First-principles data

Task: estimate the r2SCAN result for a neutral Mg monovacancy in cubic AgPdZrMg [F-43m, #216] (32-site supercell).
Answer: mean radial displacement of the defect's first coordination shell (positive outward) 0.001 Å and largest atomic shift in the host crystal 0.043 Å

Q: What does PBEsol give for monoclinic ReCoSr2O6 [P21/c, #14] (remark: not the ground state)?
A: The computed E_LUMO − E_HOMO is 0.000 eV.